Computed values

W2Ni4Al3Ge3 (I4/mmm) / r2SCAN / volumetric mass density 9.536 g/cm³ / mean distance to the closest neighbouring atom 2.549 Å / lattice constant a 3.817 Å / c-axis lattice parameter 21.55 Å / ⟨d⟩ from the W site to its 12 NNs 2.786 Å
ordered CsZnAs₀.₅Sb₀.₅ (P6̄m2, hexagonal) / r2SCAN / volumetric mass density 4.851 g/cm³ / mean distance to the closest neighbouring atom 2.992 Å / lattice constant a 4.426 Å / c-axis lattice parameter 11.97 Å / ⟨d⟩ from the Cs site to its 12 NNs 3.936 Å
CaCdAg₄S₄ (C2/m, monoclinic) / HSE06 / volumetric mass density 5.768 g/cm³ / mean distance to the closest neighbouring atom 2.669 Å / lattice constant a 15.47 Å / b-axis lattice constant 4.171 Å / c-axis lattice parameter 7.151 Å / conventional unit-cell parameter β 117.3 degrees
ordered Cd₀.₄Zn₀.₆ (P3̄m1, trigonal) / r2SCAN / volumetric mass density 7.306 g/cm³ / mean distance to the closest neighbouring atom 2.622 Å / lattice constant a 4.523 Å / c-axis lattice parameter 5.400 Å / ⟨d⟩ from the Cd site to its 11 NNs 2.858 Å
Hf₂ZrGeO₈ (I4̄, tetragonal) / r2SCAN / volumetric mass density 8.262 g/cm³ / mean distance to the closest neighbouring atom 1.938 Å / lattice constant a 4.995 Å / c-axis lattice parameter 10.45 Å / average nearest-neighbor distance around Zr (CN = 4) 2.045 Å / average nearest-neighbor distance around Hf (CN = 4) 2.100 Å
Ba₃STe₂ (I4/mmm, tetragonal) / PBEsol / volumetric mass density 4.999 g/cm³ / mean distance to the closest neighbouring atom 3.290 Å / lattice constant a 4.798 Å / c-axis lattice parameter 20.18 Å / ⟨d⟩ from the Ba site to its 6 NNs 3.386 Å
MgPb2Sn2Te5 (Imm2) / r2SCAN / volumetric mass density 6.755 g/cm³ / mean distance to the closest neighbouring atom 3.117 Å / lattice constant a 4.484 Å / b-axis lattice constant 6.401 Å / c-axis lattice parameter 22.51 Å / ⟨d⟩ from the Te site to its 6 NNs 3.187 Å
ordered Hf₀.₂₅Zr₀.₇₅MoN (I4mm, tetragonal) / r2SCAN / volumetric mass density 9.226 g/cm³ / mean distance to the closest neighbouring atom 2.230 Å / lattice constant a 4.528 Å / c-axis lattice parameter 15.66 Å / average distance from the Mo site to its first coordination shell 2.211 Å
Ba2AgAu4Bi3 (P-4m2) / r2SCAN / volumetric mass density 10.71 g/cm³ / mean distance to the closest neighbouring atom 3.005 Å / lattice constant a 4.978 Å / c-axis lattice parameter 11.25 Å / average distance from the Bi site to its first coordination shell 2.862 Å
LaNi₂Mg (R3̄m, rhombohedral) / r2SCAN / volumetric mass density 5.947 g/cm³ / mean distance to the closest neighbouring atom 2.609 Å / lattice constant a 4.407 Å / c-axis lattice parameter 13.97 Å / ⟨d⟩ from the Mg site to its 6 NNs 2.574 Å
Sr2IBr3 (P-4m2) / r2SCAN / volumetric mass density 4.133 g/cm³ / mean distance to the closest neighbouring atom 3.266 Å / lattice constant a 5.358 Å / c-axis lattice parameter 7.584 Å / ⟨d⟩ from the Sr site to its 8 NNs 3.283 Å
Mg4ZnCd3Al4 (P-43m) / r2SCAN / volumetric mass density 3.901 g/cm³ / mean distance to the closest neighbouring atom 2.689 Å / lattice constant a 6.372 Å / ⟨d⟩ from the Al site to its 10 NNs 3.016 Å